Simulation summary

We ran r²SCAN+rVV10 on Cs2LiCmCl6 (Fm-3m) and found that its depth of the opposite-spin VBM below the overall VBM is 0.45 eV and its CBM offset between the two spin channels is 1.01 eV.
When CsEu(SO4)2 (#147) is calculated with r2SCAN, the depth of the opposite-spin VBM below the overall VBM is 0.25 eV and the CBM offset between the two spin channels is 3.98 eV.